Within r2SCAN meta-GGA, Ta5Al3B (P63/mcm) is found to have a formation energy of -0.45 eV atom⁻¹.

trigonal Al3 Ca3 O14 Sb1 Si2 (P321, trigonal) was studied in r2SCAN meta-GGA, where its formation energy equals -3.09 eV atom⁻¹.

orthorhombic K2 Mg1 O4 Si1 (Pca2₁, orthorhombic) was studied in HSE06 hybrid DFT, where its formation energy equals -2.52 eV atom⁻¹.

Within r2SCAN meta-GGA, L12 Ni₃Ga is found to have a formation energy of -0.28 eV atom⁻¹.

Sc4HfN4 (I4/m) was studied in r2SCAN+rVV10, where its formation energy equals -1.96 eV atom⁻¹.

Within DFT (PBEsol), L12 TaRh₃ is found to have a formation energy of -0.62 eV atom⁻¹.

Ba8La15GaO32 (R-3m) (no spin) was studied in HSE06 hybrid DFT, where its formation energy equals -3.16 eV atom⁻¹.

hexagonal Na1 Nb1 O2 (P6₃/mmc, hexagonal) (nonmagnetic calculation) was studied in r2SCAN+rVV10, where its formation energy equals -2.52 eV atom⁻¹.

Within HSE06 hybrid DFT, hexagonal N2 Nb1 Sc1 (P6₃/mmc, hexagonal) is found to have a formation energy of -1.80 eV atom⁻¹.

Within r2SCAN+rVV10, LiYF4 (I41/a) is found to have a formation energy of -4.09 eV atom⁻¹.

Within r2SCAN+rVV10, melilite-type Ca₂ZnSi₂O₇ is found to have a formation energy of -3.04 eV atom⁻¹.

orthorhombic Ag1 As1 S1 (Pnma, orthorhombic) was studied in r2SCAN meta-GGA, where its formation energy equals -0.12 eV atom⁻¹.

monoclinic Co1 Ge2 Zr2 (C2/m, monoclinic) was studied in r2SCAN meta-GGA, where its formation energy equals -0.76 eV atom⁻¹.

orthorhombic Ir1 Mn1 Zr1 (Cmcm, orthorhombic) was studied in r2SCAN meta-GGA, where its formation energy equals -0.69 eV atom⁻¹.

orthorhombic B1 Ca1 Ir1 (Pnma, orthorhombic) was studied in r2SCAN meta-GGA, where its formation energy equals -0.51 eV atom⁻¹.

Within r2SCAN meta-GGA, orthorhombic Ag2 S1 (P2₁2₁2₁, orthorhombic) is found to have a formation energy of -0.10 eV atom⁻¹. When Ag2 S1 (P21/c) is measured, the formation enthalpy is -32.6 kJ/mol.

orthorhombic Ni6 Y5 (Cmmm, orthorhombic) was studied in r2SCAN meta-GGA, where its formation energy equals -0.37 eV atom⁻¹.

Ba2GeSe (Cmcm) was studied in r2SCAN meta-GGA, where its formation energy equals -1.52 eV atom⁻¹.

Within HSE06 hybrid DFT, hexagonal Al4 C4 Ge1 (P6₃mc, hexagonal) is found to have a formation energy of -0.02 eV atom⁻¹.

Within r2SCAN meta-GGA, orthorhombic O5 Y2 Zr1 (Cmc2₁, orthorhombic) is found to have a formation energy of -3.81 eV atom⁻¹.

triclinic Ga4 In2 O9 (P1̄, triclinic) was studied in r2SCAN+rVV10, where its formation energy equals -2.05 eV atom⁻¹.

orthorhombic O5 Ti1 Tm2 (Cmcm, orthorhombic) was studied in r2SCAN meta-GGA, where its formation energy equals -3.73 eV atom⁻¹.

tetragonal Be1 Hg3 S4 (I4̄2m, tetragonal) was studied in r2SCAN+rVV10, where its formation energy equals -0.44 eV atom⁻¹.

Within HSE06+D3, monoclinic Sb1 Se3 Y1 (P2₁/m, monoclinic) is found to have a formation energy of -1.21 eV atom⁻¹.